{"compound": "Pt7Ag4", "space_group": "C2/m", "method": "r²SCAN", "Wulff shape elongation": 1.11, "flatness of the equilibrium crystal shape": 1.04, "Wulff area ratio A_{hkl}/A_total for the dominant form [%]": 28, "area-weighted mean surface energy from the Wulff construction [J/m2]": 1.479, "formation energy at a particle size of 5 nm [eV atom⁻¹]": 0.155, "Wulff crystal sphericity": 0.93}
{"compound": "NiIr2", "space_group": "Immm", "method": "r²SCAN", "Wulff shape elongation": 1.067, "flatness of the equilibrium crystal shape": 1.01, "area-weighted mean surface energy from the Wulff construction [J/m2]": 2.54, "formation energy at a particle size of 5 nm [eV atom⁻¹]": 0.262, "Wulff crystal sphericity": 0.92}